DFT results

Crystal; Space group; Case; lab value; Theory; Remark; Effective mass of electrons [m₀]
monoclinic Cl₂H₄MnO₂; C2/m, #12; -; -; LDA+U; not the ground state; 0.43
rhombohedral LaS₂Tl; R3̄m, #166; -; -; PBEsol+U; -; 1.05
cubic Hf3N4; I-43d; -2.4% uniaxial strain along [111]; -; MGGAC; -; 0.42
cubic H₆Mg₂Ru; Fm3̄m, #225; at 12 GPa; -; r2SCAN; -; 0.73
tetragonal F₇K₃Si; P4/mbm, #127; -; -; PBEsol; -; 0.54
monoclinic C₈H₆N₂S₆; P2₁/c, #14; at 0.5 GPa; -; LDA; -; 0.64
orthorhombic O₈SiSn₃; C222, #21; -; -; vdW-DF2; -; 0.19
trigonal silicon carbide; P3m1, #156; ε_[11̄00] = -1%, uniaxial; unstrained SiC (alpha, wurtzite, P63mc): electron mass 0.6 m_e (300 K); PBEsol+D3(BJ); -; 0.35